DFT results

When MgFeTeO6 (P312) is calculated with r2SCAN+U and HSE06, the piezoelectric stress coefficient e_33 maximized over crystal orientation is 0.43 C/m², the longitudinal d_max is 3.1 pC/N, the largest shear piezoelectric strain coefficient is 6.7 pC/N, the magnitude of the hydrostatic piezoelectric coefficient d_h is 0.0 pC/N, the maximum g_33 over all directions is 23.6 mV m/N and the maximum thickness-mode electromechanical coupling coefficient k_t² is 0.5 %.
When ZnGaAlTeSe3 (P1) is calculated with r2SCAN+rVV10 and r2SCAN, the piezoelectric stress coefficient e_33 maximized over crystal orientation is 0.15 C/m², the longitudinal d_max is 1.9 pC/N, the largest shear piezoelectric strain coefficient is 2.9 pC/N, the magnitude of the hydrostatic piezoelectric coefficient d_h is 0.5 pC/N, the maximum g_33 over all directions is 23.2 mV m/N and the maximum thickness-mode electromechanical coupling coefficient k_t² is 0.3 %.
When CaAl12O19 (CA6) (P63mc) is calculated with r²SCAN, the piezoelectric stress coefficient e_33 maximized over crystal orientation is 0.84 C/m², the longitudinal d_max is 3.5 pC/N, the largest shear piezoelectric strain coefficient is 3.9 pC/N, the magnitude of the hydrostatic piezoelectric coefficient d_h is 2.1 pC/N, the maximum g_33 over all directions is 26.9 mV m/N and the maximum thickness-mode electromechanical coupling coefficient k_t² is 1.9 %.
We ran r²SCAN on ZnSiAsP (I212121) and found that its piezoelectric stress coefficient e_33 maximized over crystal orientation is 0.08 C/m², its longitudinal d_max is 0.6 pC/N, its largest shear piezoelectric strain coefficient is 1.8 pC/N, its magnitude of the hydrostatic piezoelectric coefficient d_h is 0.0 pC/N, its maximum g_33 over all directions is 5.4 mV m/N and its maximum thickness-mode electromechanical coupling coefficient k_t² is 0.0 %.